First-principles data

Task: estimate the rev-vdW-DF2//r2SCAN+rVV10 result for the reaction [C4H10O3Si]H* + Hf(NMe2)4 → [C4H10O3Si]Hf(NMe2)3* + HNMe2 (Hf(NMe2)4 = tetrakis(dimethylamido)hafnium) at a full inhibitor layer of butyltrihydroxysilane (bound by Si(nBu)(OH)3 + NH2* → SiC4H11O3* + NH3; 3.4 per nm²), less one molecule per cell, on amorphous Si3N4 surface with 4.3 NH2 nm⁻² and 4.3 NH nm⁻² (1.16 nm² of surface per supercell) (remark: not checked against measurements; its edge-sharing tetrahedra may be unusually reactive; one patch of a glass that a learned potential made; the reference layer relaxed to a lower form; the slab has a lower form).
Answer: reaction energy from the separated reactants to the adsorbed products -1.66 eV

Q: What does r2SCAN+rVV10//rev-vdW-DF2 give for the reaction RuO(hfac)* → Ru(hfac)* + O* on Ru(0001) (hfac: hexafluoroacetylacetonate) (remark: this method puts whole depositions too far uphill)?
A: The energy of reaction with all species adsorbed separately is -0.39 eV.

Q: What does RPBE//rev-vdW-DF2 give for the reaction SiH3OC(CH3)(CHC(CH3)(O))* → acac* + SiH3* on Mo(111) (acac: acetylacetonate) (remark: not checked against measurements; a lower, chelated state may have been missed)?
A: The energy of reaction with all species adsorbed separately is -1.76 eV.

Q: What does rev-vdW-DF2//r2SCAN+rVV10 give for the reaction O-H* + (O)2GaEt* → (O)3Ga* + C2H6 (later ligand exchange; following O-H* + GaEt3 → O-GaEt2* + C2H6 and then O-H* + O-GaEt2* → (O)2GaEt* + C2H6; the grafted Ga is bonded to two O of the surface) on amorphous SiO2 with 4.1 OH groups per square nanometer (slab model with a 1.45 nm² lateral cell) (remark: not checked against measurements; may be largely strain; one patch of a glass that a learned potential made)?
A: The reaction energy to the separated products is 1.01 eV, the ΔE_r to the adsorbed product state, prior to desorption is 0.73 eV and the energy required to desorb the gaseous product is 0.28 eV.

Task: estimate the RPBE//r2SCAN+rVV10 result for the etch step SF6(g) → 2 F (each on 1 Ti) + SF4 (on 1 Ti), where the SF4 is held only through its F, with no bond from its S to the surface (SF6 breaking its S-F bond) on adsorbate-free TiN(100) (periodic surface cell, 1.16 nm² in area) (remark: not checked against measurements).
Answer: product energy with respect to the separated reactants -4.93 eV

Task: estimate the r2SCAN+rVV10//rev-vdW-DF2 result for the elementary step Si3H8(ads) + F(ads) → SiH3SiH2SiH2(ads) + HF(ads) on tetragonal MoSi2(112) with Si termination (remark: not checked against measurements).
Answer: energy of reaction with all species adsorbed separately 0.86 eV

Q: What does rev-vdW-DF2 give for the loss of one H atom from adsorbed Rh(C2H5)F5 to the Rh(111) surface, leaving Rh(C2H4)F5* and H* (remark: this method puts whole depositions too far uphill)?
A: The energy of reaction with all species adsorbed separately is -0.32 eV.

Task: estimate the optB88-vdW//rev-vdW-DF2 result for the reaction chd* → cyclo[CH2CHCHCHCHCH]* + H* on Si-terminated TiSi(210) (axes b < c < a) (chd: 1,3-cyclohexadiene) (remark: not checked against measurements).
Answer: energy of reaction with all species adsorbed separately 0.39 eV

Q: What does r2SCAN+rVV10//rev-vdW-DF2 give for the loss of one O atom from adsorbed CFO to the Ir(111) surface, leaving CF* and O* (remark: not checked against measurements)?
A: The energy of reaction with all species adsorbed separately is 0.01 eV.

Q: What does r2SCAN+rVV10//rev-vdW-DF2 give for the reaction Nb(N(CH3)2)5* + H* → Nb(N(CH3)2)4* + HN(CH3)2* on Si-terminated NbSi2(10-12) (remark: this method puts whole depositions too far uphill)?
A: The energy of reaction with all species adsorbed separately is -2.06 eV.